Calculated properties

At the DFT (PBEsol) level, La2CoCuSb4 (space group P-4m2, no. 115) ((001) plane strained biaxially by -0.75%) shows a strain normal to the (001) plane of 0.847 %.
According to DFT (PBEsol), BaPbTi2O6 (space group P4/mmm, no. 123) ((001) plane strained biaxially by -2.25%) has a strain normal to the (001) plane of 1.812 %.
According to r2SCAN meta-GGA, TaWCo6 (space group P4/mmm) (+0.8% biaxial strain in the (001) plane) has a strain normal to the (001) plane of -0.749 %.
At the DFT (PBE) level, Co2B (space group I4/mcm, no. 140) ((001) plane strained biaxially by +1.5%) shows a strain normal to the (001) plane of -1.615 %.
According to PBE+D3(BJ), alpha-SnO ((001) plane strained biaxially by +1%) has a strain normal to the (001) plane of -0.676 %.
According to DFT (PBEsol), ordered Cd0.5Zn0.5S (space group P-4m2, no. 115) ((001) plane strained biaxially by +1.5%) has a strain normal to the (001) plane of -2.015 %.
According to DFT (PBEsol), tetragonal Ruddlesden–Popper La4Ni3O10 ((001) plane strained biaxially by +0.8%) has a strain normal to the (001) plane of -0.785 %.
According to DFT (PBE), AgBiGe2P4 (space group I-4, no. 82) ((001) plane strained biaxially by -1%) has a strain normal to the (001) plane of 1.620 %.